Q: What does r2SCAN meta-GGA give for oxygen on the nitrogen site neighboring carbon on the boron site in BN (boron nitride) [F-43m, #216] (charge 0, C3v symmetry, atom: the defect's C, with 3 N as neighbours)?
A: The highest local vibrational mode (LVM) frequency with only this atom allowed to move is 1021 1/cm, the single-atom vibrational frequency along the axis of intermediate stiffness with all other atoms frozen is 1017 1/cm, the Einstein wavenumber along the softest principal axis (all other atoms fixed) is 508 1/cm and the largest wavenumber from the one-atom partial Hessian (rest of the 96-site supercell frozen, one k-point) is 1036 1/cm.

Task: estimate the PBEsol at r²SCAN's lattice result for F on C's site next to Sc on Si's site in 4H-SiC [P63mc] (4H polytype, charge 0, C1 but nearly Cs symmetry, atom: the defect's F, with 1 Si and 1 Sc as neighbours).
Answer: highest local vibrational mode (LVM) frequency with only this atom allowed to move 653 1/cm

Task: estimate the RPBE at r²SCAN's lattice result for sulfur at a substitutional site neighboring sulfur at a substitutional site in cubic diamond (carbon) (charge -1, Cs symmetry, atom: the defect's S, with 6 C and 1 S as neighbours).
Answer: highest local vibrational mode (LVM) frequency with only this atom allowed to move 773 1/cm

Task: estimate the r2SCAN meta-GGA result for Al on Sc's site next to Zr on Sc's site in cubic Sc2O3 [Ia-3] (charge 0, C1 symmetry, atom: the defect's Al, with 6 O as neighbours).
Answer: highest local vibrational mode (LVM) frequency with only this atom allowed to move 423 1/cm, single-atom vibrational frequency along the axis of intermediate stiffness with all other atoms frozen 369 1/cm and Einstein wavenumber along the softest principal axis (all other atoms fixed) 335 1/cm

Task: estimate the r2SCAN meta-GGA result for zinc on the indium site neighboring nitrogen on the oxygen site in bixbyite indium sesquioxide [Ia-3, #206] (charge +3, C1 symmetry, atom: the defect's N, with 2 O and 1 Zn as neighbours).
Answer: highest local vibrational mode (LVM) frequency with only this atom allowed to move 901 1/cm, single-atom vibrational frequency along the axis of intermediate stiffness with all other atoms frozen 761 1/cm and Einstein wavenumber along the softest principal axis (all other atoms fixed) 315 1/cm

Task: estimate the RPBE at r²SCAN's lattice result for a native aluminum interstitial in α-aluminium oxide (charge +1, C3 symmetry, atom: the defect's Al, with 6 O and 2 Al as neighbours).
Answer: highest local vibrational mode (LVM) frequency with only this atom allowed to move 590 1/cm

Task: estimate the r2SCAN meta-GGA result for a nitrogen interstitial neighboring sulfur at a substitutional site in diamond cubic elemental silicon [Fd-3m, #227] (charge 0, Cs symmetry, atom: the defect's S, with 3 Si as neighbours) (remark: a nearby empty level may soften the modes too much; may depend on the cell's size and k-points).
Answer: highest local vibrational mode (LVM) frequency with only this atom allowed to move 265 1/cm, single-atom vibrational frequency along the axis of intermediate stiffness with all other atoms frozen 245 1/cm and Einstein wavenumber along the softest principal axis (all other atoms fixed) 191 1/cm

Q: What does r2SCAN meta-GGA give for sulfur on the oxygen site neighboring sodium on the zinc site in wurtzite zinc(II) oxide (charge +1, C1 symmetry, atom: the defect's S, with 1 O, 2 Zn and 1 Na as neighbours)?
A: The highest local vibrational mode (LVM) frequency with only this atom allowed to move is 395 1/cm, the single-atom vibrational frequency along the axis of intermediate stiffness with all other atoms frozen is 309 1/cm and the Einstein wavenumber along the softest principal axis (all other atoms fixed) is 271 1/cm.

Task: estimate the r2SCAN meta-GGA result for zinc on the gallium site neighboring sulfur on the nitrogen site in hexagonal gallium(III) nitride (charge 0, Cs symmetry, atom: the defect's S, with 3 Ga and 1 Zn as neighbours).
Answer: highest local vibrational mode (LVM) frequency with only this atom allowed to move 389 1/cm, single-atom vibrational frequency along the axis of intermediate stiffness with all other atoms frozen 385 1/cm and Einstein wavenumber along the softest principal axis (all other atoms fixed) 353 1/cm

Q: What does r2SCAN meta-GGA give for zinc on the gallium site neighboring boron on the gallium site in zincblende gallium(III) arsenide (charge -1, Cs symmetry, atom: the defect's B, with 4 As as neighbours)?
A: The highest local vibrational mode (LVM) frequency with only this atom allowed to move is 495 1/cm, the single-atom vibrational frequency along the axis of intermediate stiffness with all other atoms frozen is 471 1/cm and the Einstein wavenumber along the softest principal axis (all other atoms fixed) is 463 1/cm.

Q: What does PBEsol at r²SCAN's lattice give for a vacant nitrogen site neighboring carbon on the nitrogen site in wurtzite aluminium nitride (charge 0, Cs symmetry, atom: the defect's C, with 4 Al as neighbours)?
A: The highest local vibrational mode (LVM) frequency with only this atom allowed to move is 789 1/cm.

Task: estimate the r2SCAN meta-GGA result for a vacant tellurium site neighboring aluminum on the zinc site in zincblende zinc telluride (charge +1, Cs symmetry, atom: the defect's Al, with 1 Zn and 3 Te as neighbours) (remark: the structure may be metastable in r2SCAN).
Answer: highest local vibrational mode (LVM) frequency with only this atom allowed to move 257 1/cm, single-atom vibrational frequency along the axis of intermediate stiffness with all other atoms frozen 256 1/cm and Einstein wavenumber along the softest principal axis (all other atoms fixed) 220 1/cm

Q: What does r2SCAN meta-GGA give for a vacant selenium site neighboring nitrogen on the selenium site in 2H-tungsten(IV) selenide [P63/mmc, #194] (2H polytype, at the measured lattice, charge -1, C1 symmetry, atom: the defect's N, with 3 W as neighbours) (remark: the ground state's spin is unsure)?
A: The highest local vibrational mode (LVM) frequency with only this atom allowed to move is 595 1/cm, the single-atom vibrational frequency along the axis of intermediate stiffness with all other atoms frozen is 575 1/cm and the Einstein wavenumber along the softest principal axis (all other atoms fixed) is 530 1/cm.

Q: What does r2SCAN meta-GGA give for F on O's site next to Si on Y's site in cubic Y2O3 [Ia-3] (charge +2, C1 symmetry, atom: the defect's Si, with 4 O as neighbours)?
A: The highest local vibrational mode (LVM) frequency with only this atom allowed to move is 601 1/cm, the single-atom vibrational frequency along the axis of intermediate stiffness with all other atoms frozen is 589 1/cm and the Einstein wavenumber along the softest principal axis (all other atoms fixed) is 555 1/cm.

Q: What does r2SCAN meta-GGA give for fluorine on the oxygen site neighboring aluminum on the silicon site in zircon-type hafnium orthosilicate (charge 0, Cs symmetry, atom: the defect's Al, with 3 O and 1 F as neighbours)?
A: The highest local vibrational mode (LVM) frequency with only this atom allowed to move is 700 1/cm, the single-atom vibrational frequency along the axis of intermediate stiffness with all other atoms frozen is 544 1/cm and the Einstein wavenumber along the softest principal axis (all other atoms fixed) is 454 1/cm.

Task: estimate the r2SCAN meta-GGA result for lithium on the gallium site in monoclinic gallia (charge +1, at a 4-fold site of Ga, Cs symmetry, atom: the defect's Li, with 4 O as neighbours) (remark: the ground state's spin is unsure).
Answer: highest local vibrational mode (LVM) frequency with only this atom allowed to move 556 1/cm, single-atom vibrational frequency along the axis of intermediate stiffness with all other atoms frozen 505 1/cm and Einstein wavenumber along the softest principal axis (all other atoms fixed) 434 1/cm